When an O atom (bonded to 2 In and 1 Zn; 3.18 Å from the defect) at interstitial H (charge -1; as a hydroxyl; nearest metals Zn at 2.4 Å, Ga at 2.7 Å, In at 2.8 Å, In at 2.9 Å and Zn at 3.3 Å) in amorphous form of InGaZnO4 is calculated with DFT (r2SCAN) (remark: such values missed their lab check; a learned potential made the glass; metals trap two of the electrons, and in HSE06 such forms are almost never as stable as charge +1; includes a lasting rearrangement of the glass), the NQCC C_Q for ¹⁷O is 4.75 MHz and the quadrupole asymmetry parameter η is 0.53.